Computed values

Compound	Space group	System	Functional	Remark	Result
tetragonal La3Cu4Al4	I-42m	Au_Cu center, 1 in every 12 substituted	PBEsol	-	density of electronic states g(E) within roughly 0.4 eV on either side of the Fermi level 0.578 states/eV per atom
cubic TiAl3	-	Ni_Ti center, 11.1% Ni doping	LDA	-	density of electronic states g(E) within roughly 0.4 eV on either side of the Fermi level 0.490 states/eV per atom
orthorhombic BaCo2S3	Cmcm	I_S center (4-fold site), 1 in every 12 substituted	r²SCAN+rVV10	-	density of electronic states g(E) within roughly 0.4 eV on either side of the Fermi level 0.465 states/eV per atom; near-EF spin polarization -15.80 %; net μ_spin per cell 17.06 μ_B; maximum spin magnetic moment on a single atom 2.061 μ_B
V2GaC	P63/mmc	Ta substituting for V, 6.25% Ta	PBEsol	-	density of electronic states g(E) within roughly 0.4 eV on either side of the Fermi level 0.554 states/eV per atom
tetragonal Ca2Ir4ZnSi3	P-4m2	As_Si center (4-fold site), 1 in every 9 substituted	r2SCAN	-	density of electronic states g(E) within roughly 0.4 eV on either side of the Fermi level 0.343 states/eV per atom
rhombohedral LaPt4Al3	R-3m	Sn_Al center (8-fold site), 1 in every 21 substituted	r²SCAN+SOC	-	density of electronic states g(E) within roughly 0.4 eV on either side of the Fermi level 0.277 states/eV per atom
trigonal TiSn3NbS10	P3m1	neutral Va_S center (site 7 of 10), 45 atoms per supercell	r²SCAN+D3(BJ)	-	density of electronic states g(E) within roughly 0.4 eV on either side of the Fermi level 0.196 states/eV per atom
rhombohedral Ti6CSb	R-3	As_Sb center, 1 in every 4 substituted	r²SCAN+SOC	-	density of electronic states g(E) within roughly 0.4 eV on either side of the Fermi level 0.714 states/eV per atom
tetragonal CuCr5Se8	I-4m2	neutral Va_Se center (next to 3 Cr and 1 Cu), 28 atoms per supercell	optB88-vdW	-	density of electronic states g(E) within roughly 0.4 eV on either side of the Fermi level 0.312 states/eV per atom; near-EF spin polarization 97.99 %; net μ_spin per cell 32 μ_B; maximum spin magnetic moment on a single atom 3.515 μ_B
tetragonal Ti3TaIn2	P4/mmm	-	HSE06	-	density of electronic states g(E) within roughly 0.4 eV on either side of the Fermi level 0.505 states/eV per atom
Ga8Al3	C2/m	-	PBEsol	-	density of electronic states g(E) within roughly 0.4 eV on either side of the Fermi level 0.406 states/eV per atom
monoclinic Ti3Mo4RuN8	Cm	neutral Va_Mo center (site 3 of 4), 32 atoms per supercell	r²SCAN+D3(BJ)	-	density of electronic states g(E) within roughly 0.4 eV on either side of the Fermi level 0.335 states/eV per atom
Au3Cu	Pm-3m	Sb substituting for Au, 1 in 24	r2SCAN	doubtful	density of electronic states g(E) within roughly 0.4 eV on either side of the Fermi level 0.308 states/eV per atom
orthorhombic Y3C	Immm	-	PBEsol	-	density of electronic states g(E) within roughly 0.4 eV on either side of the Fermi level 1.151 states/eV per atom
Hf2Zr4S3	P-1	-	AM05	-	density of electronic states g(E) within roughly 0.4 eV on either side of the Fermi level 0.454 states/eV per atom
triclinic Ti2Sn3SSe9	P1	Br_Se center (site 6 of 9), 1 in every 18 substituted	HSE06+D3(BJ)	-	density of electronic states g(E) within roughly 0.4 eV on either side of the Fermi level 0.083 states/eV per atom